C1 Ti1 (Fm-3m, cubic), S bound to the Ti vacancy, S adjacent to 5 Ti and 6 C, with off-site displacement of host C by r2SCAN+rVV10 on rescaled r2SCAN geometries (remark: not checked against measurements; the lowest interstitial has a host atom off its site, which may take a high barrier to reach; in the undisturbed crystal it would dissolve less, bind to vacancies much more strongly and perhaps move faster; the lone vacancy reconstructs, with host C displaced off the lattice sites) → binding energy of interstitial S to the vacancy (positive if they attract, without zero-point energy) 3.84 eV, binding energy of interstitial S to the vacancy (positive if they attract, with zero-point energy from r2SCAN) 3.84 eV